Calculated properties

With r²SCAN, we obtain for FeAl (P4/mmm) a modulus of rigidity (G) of 82 GPa and an E-modulus of 206 GPa. When FeAl (B2, Pm-3m) is measured, the Young's modulus is 250 GPa (polycrystal, typical value for 40-49 at.% Al).
Calculations on Nb5S8F2 (#160) with r²SCAN+rVV10 yield a modulus of rigidity (G) of 23 GPa and an E-modulus of 58 GPa.
Calculations on LuScPd (#141) with r²SCAN yield a modulus of rigidity (G) of 35 GPa and an E-modulus of 93 GPa.
Calculations on La2MgSiN4 (#11) with r²SCAN+rVV10 yield a modulus of rigidity (G) of 66 GPa and an E-modulus of 171 GPa.